## lithium aluminate (LiAlO2) (Fd-3m, No. 227)
DFT-HSE06 results
magnetic moment: 0.0 μ_B/atom

## TlGe3SbTe5 (R3m, No. 160)
HSEsol results
magnetic moment: 0.0 μ_B/atom

## PtSi4P2 (C2/m, No. 12)
DFT-HSE06 results
magnetic moment: 0.0 μ_B/atom

## MnNaF5 (P21, No. 4)
r²SCAN+U results
remark: the magnetic order is undecided
magnetic moment: 0.4 μ_B/atom

## Fe2BiPbRbS6 (C2/m, No. 12)
DFT-r2SCAN results
magnetic moment: 0.0 μ_B/atom

## PbPt2La2 (P4/mbm, No. 127)
r²SCAN+rVV10 results
magnetic moment: 0.0 μ_B/atom

## ZrPtSe2S2 (R-3m, No. 166)
r²SCAN+D4 results
magnetic moment: 0.0 μ_B/atom

## VNaF6 (R-3, No. 148)
DFT-r2SCAN results
magnetic moment: 0.0 μ_B/atom

## InRh2La2 (P4/mbm, No. 127)
DFT-r2SCAN results
magnetic moment: 0.0 μ_B/atom

## EuGe (Cmcm, No. 63)
DFT-PBE results
magnetic moment: 3.6 μ_B/atom

## Cu3NaTe2 (R-3m, No. 166)
r²SCAN+D3 results
magnetic moment: 0.0 μ_B/atom

## W3SbS4Br (P31m, No. 157)
DFT-PBE results
magnetic moment: 0.0 μ_B/atom